formula; symmetry; system; theory; remark; result
Bi4TeS5; C2/m; -; G₀W₀@r²SCAN (with r²SCAN's spin-orbit coupling added); -; "minimum vertical band gap from one-shot GW with spin-orbit coupling 0.43 eV; lowest direct bandgap relative to the fundamental bandgap (one-shot GW with spin-orbit interaction) 0.03 eV"
magnesium boron nitride (Mg3BN3); P6_3/mmc; Cu interstitial; DFT-r2SCAN; may include the filling of a band; binding energy Eb of one inserted Cu atom -2.74 eV
nickel metavanadate (NiV2O6); C2/m; element: O, face: (2 0 -1); r²SCAN+U; -; surface oxygen vacancy formation energy 2.62 eV
Zr4Zn2S; C2/m; -; DFT-r2SCAN; -; magnetic moment 0.00 μ_B/atom